Simulation summary

SiSe2 (silicon diselenide) in I-42d, (110) facet, 12.1 Å film / r²SCAN / EA: 4.19 eV
(110)-oriented InGa2P3 surface in Cmc21, 11.7 Å film / GGA-PBE / EA: 3.79 eV
CO2 (carbon dioxide) in P3221, (0001) facet, 6.1 Å film / GGA-PBE / EA: 4.12 eV
(110)-oriented rock salt barium telluride surface, 10.0 Å film / GGA-PBE / EA: 2.46 eV; vs lab value: BaTe (cubic, Fm-3m): electron affinity = 1.43 eV (298 K)
24H-CdI2 in P3m1, sheet, 1 layer / r²SCAN+D3(BJ) / EA: 3.74 eV
(110)-oriented beta-thorium tetrachloride surface, 9.0 Å film / r²SCAN+rVV10 / EA: 4.42 eV
Al4Te2SeS, freestanding sheet / rSCAN (remark: doubtful) / EA: 3.69 eV
(11-20)-oriented GaAlNP surface in R3m, 3.5 Å film / PBE+D3(BJ) / EA: 3.40 eV
(010)-oriented SnGeN2 surface in Ima2, 7.8 Å film / GGA-PBEsol / EA: 3.59 eV
LiNbO2 (lithium niobite) in P63/mmc, (11-20) facet, 4.3 Å film / r²SCAN / EA: 2.75 eV
GePbCSn in R3m, (11-20) surface, 8.1 Å film / GGA-PBEsol / EA: 3.98 eV
In4GaPAs4 in I-4m2, (100) surface, 8.4 Å film / HSE / EA: 3.71 eV
Ta2O5 (tantalum pentoxide) in Cmmm, (110) facet, 11.1 Å film / GGA-PBEsol / EA: 4.21 eV; vs lab value: Ta2O5 (phase not stated): electron affinity = 3.3 eV
(001)-oriented monoclinic zirconia surface, 7.8 Å film / r²SCAN / EA: 3.12 eV; vs lab value: ZrO2 (phase not stated): electron affinity = 2.5 eV
TiO2 (titanium dioxide) in Pnma, (001) facet, 4.5 Å film / GGA-PBEsol / EA: 4.19 eV; vs lab value: TiO2 (phase not stated): electron affinity = 4.2 eV (approximate, solar cell photoanode)
(11-20)-oriented ScInO3 surface in R3c, 5.4 Å film / GGA-PBEsol / EA: 4.52 eV